formula; space group; case; theory; remark; ionization potential [eV]
GeSiCSn(112̄0) surface; P3m1; slab thickness = 3.8 Å; DFT-PBE; -; 4.7
BiSbI₅Br; -; freestanding sheet; DFT-PBEsol; doubtful; 6.2